Simulation summary

We ran r²SCAN+rVV10 on Bi₂PoTe₂ (space group C2/m) and found that its average volume per atom is 35.5 A^3/atom.
When KIn₄As₃ (space group P-3m1) is calculated with r²SCAN+rVV10, the mass per unit volume is 5.11 g/cm^3, the E_hull (compound itself excluded from the hull) is 69 meV per atom, the cohesive energy is 2.92 eV/atom and the N(EF) is 0.12 per eV per atom.
We ran r2SCAN on SrZr₃CS₅ (space group Pbam) and found that its mass per unit volume is 4.31 g/cm^3, its cohesive energy is 5.89 eV/atom and its N(EF) is 0.156 per eV per atom.
We ran r2SCAN on ScMnSi (space group Pnma) and found that its largest atomic magnetic moment is 3.36 μB, its volume magnetization μ0M is 0.00 T and its spin polarization ratio at the Fermi energy (absolute value) is 0.00 %.
We ran r²SCAN+rVV10 on Gd3O4 (space group Pnma) and found that its average volume per atom is 13.9 A^3/atom.
When AlGeSe (space group R-3m) is calculated with r²SCAN+rVV10, the magnetic moment per atom is 0.00 μB/atom.
We ran r²SCAN+rVV10 on In₃NbS₆ (space group C2/m) and found that its magnetic moment per atom is 0.00 μB/atom.
When SnOS (space group P-3) is calculated with r²SCAN+rVV10, the magnetic moment per atom is 0.00 μB/atom.